{"compound": "Si-C scission in SiF3-CH2NH2 by H3O⁺-mediated hydrolysis in water, modelling a low-k film before or after plasma exposure", "system": "explicit solvation by 3 further H2O, 1 mol dm⁻³ etchant, by an associative mechanism", "method": "r2SCAN-D4/SMD//B3LYP-D4", "remark": "this method missed its lab check", "Gibbs energy change ΔG for forming the prereaction complex from the separated reactants at 25 °C [kJ mol⁻¹]": -16.4, "Gibbs energy of the first transition state relative to the separated reactants (2 Si-O bonds form, 25 °C) [kJ/mol]": 3.2, "Gibbs free energy change for forming the intermediate adduct from the separated reactants at 25 °C [kJ mol⁻¹]": -35.3, "Gibbs free energy change ΔG on going from the separated reactants to the second TS (Si–C scission and hydrogen transfer) at 25 °C [kJ mol⁻¹]": 68.6, "product-complex free energy at 25 °C, referenced to the free reactants [kJ mol⁻¹]": -146.0}
{"compound": "Si–Ge scission in SiGe by F⁻(aq) with NH4⁺(aq) (cluster model: Si(GeH3)2(OH)-GeH3)", "system": "3 extra explicit H2O, [preassociated etchant] = 1 M, associative mechanism", "method": "ωB97M-V/SMD//B3LYP-D4", "remark": "this method missed its lab check", "Gibbs energy change ΔG for forming the prereaction complex from the separated reactants at 25 °C [kJ mol⁻¹]": 18.5, "Gibbs energy change from the separated reactants to the first intermediate (adduct) at 25 °C [kJ mol⁻¹]": 30.9, "Gibbs energy at 25 °C of the second transition state, where the silicon–germanium bond breaks, referenced to infinitely separated reactants [kJ mol⁻¹]": 45.1, "ΔG of the second intermediate vs. separated reactants (bond broken, new group bound to the center, 25 °C) [kJ mol⁻¹]": 33.9, "relative Gibbs energy of the third transition state (hydrogen transfer, 25 °C, separated reactants = 0) [kJ mol⁻¹]": 39.3, "product-complex free energy at 25 °C, referenced to the free reactants [kJ mol⁻¹]": -52.0}
{"compound": "the aqueous cleavage of the Si-Si bond of SiH(SiH3)2-SiH3 (a cluster model of silicon) by water", "system": "no further explicit waters, etchant at 1 mol/L, direct path with no adduct", "method": "PBE0-D3(BJ)/SMD//B3LYP-D4", "remark": "this method missed its lab check", "Gibbs energy change ΔG for forming the prereaction complex from the separated reactants at 25 °C [kJ mol⁻¹]": 7.0, "relative free energy of the transition state with respect to the separated reactants, Si-O forms, Si-Si breaks and H transfers, 25 °C [kJ mol⁻¹]": 180.5, "product-complex free energy at 25 °C, referenced to the free reactants [kJ mol⁻¹]": -15.4}
{"compound": "oxidative attack of H2O2 on the Ge–Si bond of the Ge(SiH3)(OH)2–SiH3 cluster model of SiGe in water", "system": "1 mol L⁻¹ etchant, stepwise oxidation mechanism, no extra explicit waters", "method": "ωB97M-V/C-PCM//B3LYP-D4", "remark": "this method missed its lab check", "Gibbs energy change ΔG for forming the prereaction complex from the separated reactants at 25 °C [kJ mol⁻¹]": 20.6, "relative Gibbs energy of TS1 (Ge-O bond forming and H transfer, 25 °C, separated reactants taken as zero) [kJ mol⁻¹]": 111.5, "Gibbs energy change from the separated reactants to the first intermediate (adduct) at 25 °C [kJ mol⁻¹]": 89.7, "Gibbs energy of the second transition state relative to the separated reactants (Si-O forms and Ge-O breaks, 25 °C) [kJ/mol]": 112.8, "relative free energy of the second intermediate (reference: separated reactants), bond not yet broken, 25 °C [kJ mol⁻¹]": 96.0, "ΔG‡ for Ge-Si bond cleavage via TS3 measured from the separated reactants at 25 °C [kJ mol⁻¹]": 102.1}
{"compound": "breaking of the W-O bond in a cluster model of WO3, WO2(OH)-OWO2OH, on reaction with H3PO4 in the aqueous phase", "system": "extra explicit waters: 6, etchant: 1 M, path: new group binds to the metal first", "method": "LC-ωPBE-D3(BJ)/SMD//B3LYP-D4", "remark": "this method missed its lab check; includes the metal's uptake of water; the metal may hold too few waters; forms with a further bridge, which can be much lower, were left out", "Gibbs energy change ΔG for forming the prereaction complex from the separated reactants at 25 °C [kJ mol⁻¹]": -58.8, "G(TS1) − G(separated reactants) for W–O formation at 25 °C [kJ mol⁻¹]": -34.8, "Gibbs free energy of the intermediate (bond intact, new non-water ligand on the metal) relative to the separated reactants at 25 °C [kJ mol⁻¹]": -66.2, "product-complex free energy at 25 °C, referenced to the free reactants [kJ mol⁻¹]": -55.6}
{"compound": "the aqueous cleavage of the Si-O bond of Si(OSiH3)F2-OSiH3 (a cluster model of SiO2) by H3PO4", "system": "2 further explicit waters, etchant at 1 mol/L, associative path", "method": "ωB97M-V/SMD//B3LYP-D4", "remark": "this method missed its lab check", "Gibbs energy change ΔG for forming the prereaction complex from the separated reactants at 25 °C [kJ mol⁻¹]": 26.6, "Gibbs energy change from the separated reactants to the first intermediate (adduct) at 25 °C [kJ mol⁻¹]": 28.9, "free energy of intermediate 2 (an adduct) with respect to the isolated reactants at 25 °C [kJ mol⁻¹]": 52.3, "ΔG‡ for Si-O bond cleavage via TS3 measured from the separated reactants at 25 °C [kJ mol⁻¹]": 59.2, "product-complex free energy at 25 °C, referenced to the free reactants [kJ mol⁻¹]": 31.8}
{"compound": "peroxyacetic acid/HF oxidation of the Si-Si bond in the silicon cluster model SiH(OH)2-SiH3, in water", "system": "3 extra explicit H2O, preassociated etchant at 1 mol/L, multistep oxidation", "method": "ωB97M-V/SMD//B3LYP-D4", "remark": "this method missed its lab check", "Gibbs energy change ΔG for forming the prereaction complex from the separated reactants at 25 °C [kJ mol⁻¹]": 14.2, "Gibbs energy change from the separated reactants to the first intermediate (adduct) at 25 °C [kJ mol⁻¹]": 62.7, "free energy of intermediate 2 (an adduct) with respect to the isolated reactants at 25 °C [kJ mol⁻¹]": 35.5, "Gibbs energy of the third transition state relative to the separated reactants (2 Si-O bonds form, Si-Si breaks and O-O breaks, 25 °C) [kJ/mol]": 69.9, "product-complex free energy at 25 °C, referenced to the free reactants [kJ mol⁻¹]": -535.8}
{"compound": "the aqueous cleavage of the Si-N bond of Si(NH2)3-NH2 (a cluster model of silicon nitride) by water", "system": "no further explicit waters, etchant at 1 mol/L, associative path", "method": "ωB97M-V/C-PCM//B3LYP-D4", "remark": "this method missed its lab check", "Gibbs energy change ΔG for forming the prereaction complex from the separated reactants at 25 °C [kJ mol⁻¹]": 7.7, "relative Gibbs energy of TS1 (Si-O bond forming and H transfer, 25 °C, separated reactants taken as zero) [kJ mol⁻¹]": 108.3, "Gibbs free energy change for forming the intermediate adduct from the separated reactants at 25 °C [kJ mol⁻¹]": 2.4, "Gibbs energy at 25 °C of the second transition state, where the silicon–nitrogen bond breaks, referenced to infinitely separated reactants [kJ mol⁻¹]": 0.2, "product-complex free energy at 25 °C, referenced to the free reactants [kJ mol⁻¹]": -41.9}
{"compound": "etch reaction of GeH(GeH3)2-GeH3 with NH4⁺/HF2⁻ (germanium cluster model, Ge-Ge bond breaking, aqueous)", "system": "direct mechanism with no adduct intermediate, 3 additional explicit waters, preformed etchant complex at 1 mol/L", "method": "r2SCAN-D4/SMD//B3LYP-D4", "remark": "this method missed its lab check", "Gibbs energy change ΔG for forming the prereaction complex from the separated reactants at 25 °C [kJ mol⁻¹]": 24.7, "intermediate free energy referenced to the free reactants (bond broken, entering group bonded to the centre, 25 °C) [kJ mol⁻¹]": 145.9, "product-complex free energy at 25 °C, referenced to the free reactants [kJ mol⁻¹]": 49.3}
{"compound": "oxidative attack of H2O2 on the Zn–Se bond of the Zn(OH)(H2O)2–SeH cluster model of ZnSe in water", "system": "with 3 extra water molecules treated explicitly, 1 mol L⁻¹ etchant, oxidation via a multistep mechanism", "method": "ωB97M-V/SMD//B3LYP-D4", "remark": "this method missed its lab check; includes the metal's uptake of water; the metal may hold too few waters", "Gibbs energy change ΔG for forming the prereaction complex from the separated reactants at 25 °C [kJ mol⁻¹]": -4.4, "G(TS1) − G(separated reactants) for Zn–O formation at 25 °C [kJ mol⁻¹]": 35.7, "Gibbs free energy of the intermediate (bond intact, new non-water ligand on the metal) relative to the separated reactants at 25 °C [kJ mol⁻¹]": -3.3, "product-complex free energy at 25 °C, referenced to the free reactants [kJ mol⁻¹]": -160.8}
{"compound": "oxidative attack of Br2 on the Cd–S bond of the Cd(OH)(H2O)2–SH cluster model of CdS in water", "system": "with 3 extra water molecules treated explicitly, 1 mol L⁻¹ etchant, oxidation via a multistep mechanism", "method": "LC-ωPBE-D3(BJ)/SMD//B3LYP-D4", "remark": "this method missed its lab check; includes the metal's uptake of water; the metal may hold too few waters", "Gibbs energy change ΔG for forming the prereaction complex from the separated reactants at 25 °C [kJ mol⁻¹]": 6.4, "free energy of the first intermediate with respect to the isolated reactants, bond intact and no new non-aqua group on the metal, 25 °C [kJ mol⁻¹]": -30.3, "ΔG(25 °C) for separated reactants → TS2 (2 H transfers accompanying Br–Br cleavage) [kJ mol⁻¹]": -29.9, "G(INT2) − G(separated reactants), bond intact, oxidant split, no new ligand other than H2O on the metal, 25 °C [kJ mol⁻¹]": -152.3, "Gibbs energy ΔG of transition state 3 (cadmium–bromine bond formation) at 25 °C with respect to the reactants at infinite separation [kJ mol⁻¹]": -139.3, "Gibbs energy of the third intermediate relative to the separated reactants (with the bond whole and a new group other than water on the metal after the oxidant has split, 25 °C) [kJ/mol]": -169.2}
{"compound": "aqueous-phase hydrolysis of the Si-O linkage by H3O⁺ in the Si(OSiH3)(OH)2-OSiH3 cluster representing SiO2", "system": "no additional explicit H2O molecules, 1 mol/L etchant, associative route", "method": "PBE0-D3(BJ)/SMD//B3LYP-D4", "remark": "this method missed its lab check; with so few waters the separated reactants lie too high, so the etchant seems too reactive", "Gibbs energy change ΔG for forming the prereaction complex from the separated reactants at 25 °C [kJ mol⁻¹]": -7.3, "G(TS1) − G(separated reactants) for Si–O formation at 25 °C [kJ mol⁻¹]": 77.6, "Gibbs free energy change for forming the intermediate adduct from the separated reactants at 25 °C [kJ mol⁻¹]": 53.6, "Gibbs energy at 25 °C of the second transition state, where the silicon–oxygen bond breaks, referenced to infinitely separated reactants [kJ mol⁻¹]": 66.8, "product-complex free energy at 25 °C, referenced to the free reactants [kJ mol⁻¹]": 30.9}